First-principles data

compound & symmetry & method & remark & E_mix (ref. CoSn2 and CoPb2, both I4/mcm) [meV atom⁻¹] \\
\hline
orthorhombic CoSnPb & Ima2, #46 & SCAN+rVV10 & doubtful: the cell and its end members may not have kept one structure & 26.11 \\
Co2SnPb3 & Fmm2 & PET-OMat-S (machine-learned potential) & doubtful: the cell and its end members may not have kept one structure & 23.23 \\